First-principles data

Crystal, Case, Theory, Remark, Result
2H-phase WSe2 (P63/mmc) with 4.17% Ru-for-W substitution (dopant concentration 6.7×10²⁰ cm⁻³), "bulk layered crystal, periodic neutral dopants, undoped r2SCAN+rVV10 lattice, site symmetry mm2, no SOC", HSE06 on r2SCAN+rVV10 geometries, "not checked against measurements; another form is close in energy, and other methods may prefer it", "E_V(doped) − E_V(undoped) with the host cores aligned -0.121 eV; fraction of spectral weight preserved at the valence band edge 78 %; Ru character at the top of the valence band 3.5 %; CBM shift upon doping, with host-core alignment -0.061 eV; unfolded weight at the conduction band edge E_c 82 %; proportion of the CBM wavefunction residing on Ru 6.4 %"
2H-MoTe2 (P63/mmc) with As on 1% of the Te sites (2.6×10²⁰ cm⁻³), "bulk layered crystal, periodic array of neutral dopants, at the undoped r2SCAN+rVV10 lattice, no spin-orbit coupling", TASK on r2SCAN+rVV10 geometries, not checked against measurements, "E_V(doped) − E_V(undoped) with the host cores aligned 0.066 eV; fraction of spectral weight preserved at the valence band edge 84 %; As character at the top of the valence band 3.7 %; valence band edge spin splitting (minority minus majority) 0.015 eV; CBM shift upon doping, with host-core alignment 0.014 eV; unfolded weight at the conduction band edge E_c 99 %"
4H-SiC (P63mc) with Mn on 2.78% of the Si sites (1.3×10²¹ cm⁻³), "periodic array of neutral dopants, site beside 4 C (quasi-cubic), at the undoped r2SCAN lattice, site symmetry 3m, no spin-orbit coupling", HSE06 on r2SCAN geometries, "not checked against measurements; another form is close in energy, and other methods may prefer it", "E_V(doped) − E_V(undoped) with the host cores aligned -0.109 eV; fraction of spectral weight preserved at the valence band edge 82 %; Mn character at the top of the valence band 1.4 %; valence band edge spin splitting (minority minus majority) 0.043 eV; CBM shift upon doping, with host-core alignment 0.036 eV; unfolded weight at the conduction band edge E_c 92 %"
2H-phase MoSe2 (P63/mmc) with 1% Br-for-Se substitution (dopant concentration 3.2×10²⁰ cm⁻³), "layered bulk, neutral dopants in a periodic supercell, undoped r2SCAN+rVV10 lattice parameters, without SOC", r2SCAN on r2SCAN+rVV10 geometries, not checked against measurements, "E_V(doped) − E_V(undoped) with the host cores aligned -0.013 eV; fraction of spectral weight preserved at the valence band edge 99 %; Br character at the top of the valence band 0.1 %; valence band edge spin splitting (minority minus majority) 0.005 eV; CBM shift upon doping, with host-core alignment -0.046 eV; unfolded weight at the conduction band edge E_c 79 %"